First-principles data

At the HSE06 level, HfSc2Pt2Ag3 in Amm2 (at 20 GPa) shows a density of states within about 0.2 eV of the Fermi level of 0.417 states/eV per atom.
At the r2SCAN level, ZrCrAl6 in P4/mmm shows a density of states within about 0.2 eV of the Fermi level of 0.313 states/eV per atom, a spin polarisation near the Fermi level of -33.23 % and a largest spin moment on one atom of 3.007 μB.